Computed values

TiMoAl$_6$ [C2/m], neutral aluminum vacancy (VAl) (next to 8 Al, 3 Mo and 1 Ti), 24 atoms per supercell / GGA-PBEsol / density of states within about 0.4 eV of the Fermi energy: 0.418 states/eV per atom
RhIr3O8 [Cmmm], P substituting for O (site 2 of 3), 1 in 16 / GGA-PBE / density of states within about 0.4 eV of the Fermi energy: 0.469 states/eV per atom
PdSi [P213] / GGA-PBE (remark: doubtful: the average over energy may be far from the value at the Fermi level itself, and can even change the other way) / density of states within about 0.4 eV of the Fermi energy: 0.386 states/eV per atom
Zr$_6$CN$_5$ [P2/m] / DFT-LDA / density of states within about 0.4 eV of the Fermi energy: 0.306 states/eV per atom
Co$_3$Ge$_2$Se$_2$ [R$\bar{3}$m] / GGA-PBEsol / density of states within about 0.4 eV of the Fermi energy: 0.675 states/eV per atom
ordered Sn$_{0.4}$Si$_{0.6}$ [C2/m] / BLYP / density of states within about 0.4 eV of the Fermi energy: 0.134 states/eV per atom
FeSi-type PtAl / GGA-PBE / density of states within about 0.4 eV of the Fermi energy: 0.177 states/eV per atom
Ti4HgPbC2 [P-6m2], Ge substituting for Pb, 1 in 4 / r²SCAN / density of states within about 0.4 eV of the Fermi energy: 0.450 states/eV per atom
CuMnSb [I$\bar{4}$m2], neutral oxygen interstitial (O$_\text{i}$), 24 atoms per supercell / DFT-LDA / density of states within about 0.4 eV of the Fermi energy: 0.463 states/eV per atom / total magnetic moment per cell: 0.090 μ_B / largest single-site spin moment (m$_{max}$): 3.897 μ_B
ordered Ta$_{0.5}$Nb$_{0.5}$C [Pmm2] / GGA-PBE / density of states within about 0.4 eV of the Fermi energy: 0.759 states/eV per atom
Al$_8$C$_3$SiGe$_2$ [Cm] / GGA-PBE / density of states within about 0.4 eV of the Fermi energy: 0.188 states/eV per atom
YGa2 [P6/mmm], Sn substituting for Ga, 25% Sn / GGA-PBE / density of states within about 0.4 eV of the Fermi energy: 0.355 states/eV per atom
NbMo$_3$S$_8$ [Pmm2] / DFT-LDA (remark: doubtful) / density of states within about 0.4 eV of the Fermi energy: 0.239 states/eV per atom
Au$_5$Sb [R32], lead incorporated on the antimony sublattice (PbSb), 1-in-4 replacement / PBE+D3(BJ) (remark: doubtful) / density of states within about 0.4 eV of the Fermi energy: 0.289 states/eV per atom
YSc$_3$Cu$_4$ [Im$\bar{3}$m] / WC / density of states within about 0.4 eV of the Fermi energy: 0.805 states/eV per atom
In$_4$Sb$_3$N [P$\bar{4}$3m] / GGA-PBEsol / density of states within about 0.4 eV of the Fermi energy: 0.408 states/eV per atom
tetraindium tritelluride [R$\bar{3}$m], antimony incorporated on the indium sublattice (SbIn) (next to 6 Te), 1-in-16 replacement / r²SCAN (remark: doubtful) / density of states within about 0.4 eV of the Fermi energy: 0.377 states/eV per atom
Ti$_2$AlN MAX phase, indium incorporated on the aluminum sublattice (InAl), 1-in-8 replacement / GGA-PBEsol / density of states within about 0.4 eV of the Fermi energy: 0.450 states/eV per atom
TcNi [P4/mmm] / r²SCAN / density of states within about 0.4 eV of the Fermi energy: 1.123 states/eV per atom
TeSe [P4/mmm] / rev-vdW-DF2 / density of states within about 0.4 eV of the Fermi energy: 0.618 states/eV per atom
ordered Hf$_{0.75}$Zr$_{0.25}$N [P4/mmm], neutral zirconium vacancy (VZr), 32 atoms per supercell / DFT-LDA / density of states within about 0.4 eV of the Fermi energy: 0.263 states/eV per atom
Hf$_3$Nb$_2$Al$_3$ [P6$_3$/mcm], scandium incorporated on the niobium sublattice (ScNb), 25% Sc doping / r²SCAN / density of states within about 0.4 eV of the Fermi energy: 0.750 states/eV per atom
Si2CGe [P63mc], neutral Si-on-C antisite, 32-atom cell / DFT-LDA / density of states within about 0.4 eV of the Fermi energy: 0.158 states/eV per atom
SbGaSe$_2$Te [R3m], bismuth incorporated on the antimony sublattice (BiSb), 1-in-7 replacement / PBE+D3(BJ) / density of states within about 0.4 eV of the Fermi energy: 0.186 states/eV per atom